First-principles data

At the BEEF-vdW level, the Ta-Ni-Al compound Ta2NiAl3 (R-3m, no. 166) shows a density of states within about 0.4 eV of the Fermi energy of 0.569 states/eV per atom. At the N12 level, the Fe-Ga compound Fe5Ga (C2/m, no. 12) shows a density of states within about 0.4 eV of the Fermi energy of 0.885 states/eV per atom, a near-E_F spin polarization of -26.50 % and a maximum atom-resolved spin moment of 2.406 Bohr magnetons.